First-principles data

Measurements on KVO3 (orthorhombic, Pbcm) find a formation enthalpy of -1170 kJ/mol. DFT (PBE) predicts that cubic perovskite KVO3 has a formation energy per atom of -2.08 eV atom⁻¹.
r2SCAN+rVV10 predicts that Ag2Hg(CN)4 (space group P1) has a ρ of 4.64 g cm⁻³ and an atomisation energy per atom of 4.62 eV atom⁻¹.
HSE06 hybrid DFT predicts that DyBi2O4Cl (space group P4/mmm) (remark: 4f levels left out) has a computed direct gap Eg^dir of 2.73 eV.
DFT (PBE) predicts that BaSi2O5 (space group Cmc21) has a magnetic moment per atom of 0.00 μ_B/atom.
r2SCAN meta-GGA predicts that HfNiIr2 (space group Cmcm) has an average volume per atom of 14.6 Å^3/atom.
DFT (PBE) predicts that Tm2HfO4Br2 (space group Ccce) has a ρ of 7.27 g cm⁻³ and a formation energy ΔEcp relative to the most competing phases of 49 meV/atom.
r2SCAN meta-GGA predicts that NaLu5C2O4 (space group Cmmm) has a ρ of 10.20 g cm⁻³, a formation energy ΔEcp relative to the most competing phases of 6 meV/atom, an atomisation energy per atom of 6.49 eV atom⁻¹ and a D(EF) of 0.03 per eV per atom.
DFT (PBEsol) gives RbPaSe3 (space group R-3m) a magnetic moment per atom of 0.00 μ_B/atom.